## CdZn$_{4}$S$_{2}$Te$_{3}$ (R3m), (11$\bar{2}$0)-oriented surface, 8.3 Å film
HSE results
specific surface energy: 0.24 J/m²

## MoRh (P4/mmm), (110)-oriented surface, 5.8 Å film
GGA-PBEsol results
specific surface energy: 3.31 J/m²

## BaTiSe3 (P3m1), (11-20) surface, 4.5 Å film
PET-OMat-S (machine-learned potential) results
specific surface energy: -0.09 J/m²

## Cs$_{2}$SnBr$_{4}$I$_{2}$ (I4/mmm), (101)-oriented surface, 12.8 Å film
r²SCAN results
specific surface energy: 0.07 J/m²

## Ca2V2O7 (C2/m), (110) surface, 5.6 Å film
MACE-MPA-0 (machine-learned potential) results
specific surface energy: 0.57 J/m²

## Ca$_{2}$HfO$_{4}$ (Pbam), (100)-oriented surface, 5.7 Å film
PET-OMat-S (machine-learned potential) results
specific surface energy: 1.38 J/m²

## Sr2Ti2Bi2OF2 (I4/mmm), (100) surface, 6.1 Å film
r²SCAN results
specific surface energy: 0.93 J/m²

## Zr$_{4}$PdAg (P4/mmm), (110)-oriented surface, 9.3 Å film
SevenNet-l3i5 (machine-learned potential) results
specific surface energy: 1.23 J/m²

## CuNi3Sn2Sb (Cm), (010) surface, 8.0 Å film
GGA-PBEsol results
specific surface energy: 1.40 J/m²

## RuIrCu (P4/nmm), (101) surface, 10.4 Å film
SG4 results
remark: doubtful: it includes the strain energy of another functional's geometry
specific surface energy: 2.94 J/m²

## Zr$_{5}$NbC$_{6}$ (C2/m), (010)-oriented surface, 9.8 Å film
GGA-PBEsol results
specific surface energy: 3.44 J/m²

## Ga$_{5}$PAs$_{3}$Sb (Imm2), (010)-oriented surface, 4.0 Å film
DFT-LDA results
specific surface energy: 0.67 J/m²

## full-Heusler TiRu$_{2}$Ge, (110)-oriented surface, 6.4 Å film
r2SCAN+SOC results
specific surface energy: 2.42 J/m²

## In$_{3}$Al$_{2}$P$_{5}$ (C2/m), (010)-oriented surface, 7.5 Å film
r2SCAN+SOC results
remark: doubtful: it includes the strain energy of another functional's geometry
specific surface energy: 0.67 J/m²

## Mo$_{2}$Co$_{3}$Si$_{4}$ (Imm2), (010)-oriented surface, 17.3 Å film
GGA-PBEsol results
specific surface energy: 2.51 J/m²

## BaZn2Al (R3m), (11-20) surface, 4.3 Å film
rMS-RPBEl results
remark: doubtful: it includes the strain energy of another functional's geometry
specific surface energy: 0.62 J/m²